First-principles data

With PBE, we obtain for SrPbHf2O6 in P4/mmm, No. 123 (keeping the SrPbTi2O6 lattice) (remark: doubtful) a harmonic average of the effective mass of holes over crystal directions of 1.697 m_0.
With AM05, we obtain for Fe3Ni6GeSi2 in P-3m1, No. 164 a magnetic moment per atom of 0.8 μ_B/atom.
With PBE+U, we obtain for Ca4ScV2O9 in Fmm2, No. 42 a highest spin magnetic moment among all atomic sites of 1.450 Bohr magnetons.
With PBE, we obtain for SmFe2Al3 in Pbcm a formation energy per atom of -0.2 eV atom⁻¹.
With r2SCAN+rVV10, we obtain for ordered In0.5Ga0.5P in P3m1, No. 156 a theoretical energy gap of 1.1 eV. Experiment gives In0.5Ga0.5P (alloy, F-43m) a band gap of 1.9 eV (298 K, direct, random alloy (disordered Ga/In)).
With PBE, we obtain for NaLaZr2O6 in I-42m, No. 121 (-3% biaxial strain parallel to (001)) a strain along the (001) plane normal of 2.136 %.
With PBEsol, we obtain for AlZrN2 in R-3m, No. 166 (keeping the AlMoN2 lattice) a theoretical energy gap of 0.0 eV.
With PBEsol, we obtain for Li2Cu2SeTe in P4mm, No. 99 (remark: without LO-TO splitting) a maximum zone-center phonon frequency (no LO-TO splitting) of 315 cm-1.
Calculations on In2Ga3N2As3 in Imm2, No. 44 (-0.5% uniaxial strain parallel to [100]) with r2SCAN+D3(BJ) yield an atomic volume of 19 Å³/atom.
With r2SCAN, we obtain for a 2D sheet of W3MoS7Te (strained +1.2% along both in-plane axes) a harmonic average of the effective mass of holes over crystal directions of 1.988 m_0, an energy relative to the unstrained structure of 4.336 meV/atom and an average in-plane stress (tensile positive) of 1.984 N/m.
With PBE, we obtain for PbGeC2 in P-4m2, No. 115 (+2% uniaxial strain parallel to [110]) an atomic volume of 16 Å³/atom.
Calculations on HfRu2N3 in P-3m1 with AM05 yield an atomic volume of 10 Å³/atom.
With PET-OMat-S (machine-learned potential), we obtain for AgV2Sb3 in P-4m2 an atomic volume of 20 Å³/atom.
With PBEsol, we obtain for Hf2Si3N5 in I4/mmm, No. 139 a formation energy per atom of -0.7 eV atom⁻¹.
With PBE, we obtain for PbZn3SeSTe2 in Cm, No. 8 a theoretical energy gap of 0.9 eV.
Calculations on Ba2Au3Sb3O8 in R32, No. 155 (under 7.5 GPa pressure) with PW91 yield a N(E) within ~0.4 eV of E_F of 0.348 states/eV per atom.
With MACE-MPA-0 (machine-learned potential), we obtain for GeSiO4 in Cmmm (+1% uniaxial strain along [100]) an energy relative to the unstrained structure of 1.212 meV/atom and a uniaxial stress σ (positive in tension) of 4.330 GPa.
Calculations on EuFe4Ga4Al4 in I4/mmm with PBE+U yield an atomic volume of 15 Å³/atom.
With r2SCAN, we obtain for Ag3In3SnSb in Pmm2, No. 25 (+2.4% uniaxial strain parallel to [010]) a N(E) within ~0.2 eV of E_F of 0.357 states/eV per atom.
Calculations on Ba2Bi2O2Se3 in C2/m, No. 12 with PBE (remark: doubtful) yield a harmonic average of the effective mass of holes over crystal directions of 0.527 m_0.
Calculations on RhPtPb4 in Cmme, No. 67 (-1% uniaxial strain parallel to [100]) with PBE yield a theoretical energy gap of 0.0 eV.
Calculations on niobium(II) sulfide in F-43m, No. 216 with GFN1-xTB (tight binding) yield a theoretical energy gap of 0.0 eV.
Calculations on LaBiAl2O6 in P4/mmm, No. 123 with r2SCAN+D3(BJ)-ATM yield an atomic volume of 11 Å³/atom.
Calculations on GdIrIn4 in P2_1/m, No. 11 with PBE+U yield a theoretical band gap on the k-point mesh, which may exceed the true gap (0 if below 0.1 eV) of 0.00 eV.
With PET-OMAD-S (machine-learned potential), we obtain for Zn6AlSn in R-3m, No. 166 (remark: without LO-TO splitting) a maximum zone-center phonon frequency (no LO-TO splitting) of 220 cm-1.
With PBEsol, we obtain for CoNiAl3 in R3m, No. 160 ((0001) plane strained biaxially by -3%, remaining dimensions unchanged) a magnetic moment per atom of 0.2 μ_B/atom.
Calculations on CuBiSbCl in P3m1, No. 156 with PET-MAD-S 1.6+D3(BJ) (machine-learned potential) yield a single-crystal elastic constant C44 of 12.28 GPa and a ν_H of 0.305.
With PBE, we obtain for CuBaF3 in Pm-3m, No. 221 a lowest zone-centre optic mode frequency (negative when imaginary) of -105.9 cm-1.
Calculations on CdMnTe2 in I-42d, No. 122 with PBE yield a formation energy per atom of -0.3 eV atom⁻¹.
With PBEsol, we obtain for GaSc5N6 in P-6m2, No. 187 an effective mass of electrons of 0.50 m_0.
With LDA (VWN), we obtain for indium(II) sulfide in Fm-3m, No. 225 (remark: doubtful: it includes the strain energy of another functional's geometry) a relative energy E_rel (reference: P63/mmc structure) of 56.49 meV/atom.
With PBE, we obtain for ordered Hf0.5Ti0.5O2 in Pmmn, No. 59 (remark: doubtful) a harmonic average of the effective mass of holes over crystal directions of 1.210 m_0.